Simulation summary

When a missing Rh atom in orthorhombic rhodium silicide RhSi (Pnma) is calculated with RPBE + transition-state theory with r2SCAN vibrations (remark: the same calculation in r2SCAN missed its lab check on diffusion in compounds; a lower path may exist), the log10 of the defect diffusion coefficient along the a axis in cm²/s at 300 °C is -21.7.